First-principles data

Within optB88-vdW//rev-vdW-DF2, the reaction MoCp2Cl2* + Zn* → MoCp2Cl* + ZnCl* on Mo(110) precovered with 14.3 Zn per nm² (cell cross-section 1.75 nm^2) (remark: the same calculation in rev-vdW-DF2 missed its lab check on clean surfaces' barriers; the path may rise further; only an estimate, as no saddle converged) is found to have a transition-state energy relative to the separately adsorbed reactants of 0.20 eV.